Calculated properties

## In6AlSb7 (R3m, no. 160)
PBEsol+D3(BJ) results
remark: doubtful: it includes the strain energy of another functional's geometry
energy of formation: 0.0 eV per atom

## MgAg2SnSe4 (I-4, no. 82)
PET-MAD-S 1.6 (machine-learned potential) results
energy of formation: -0.6 eV per atom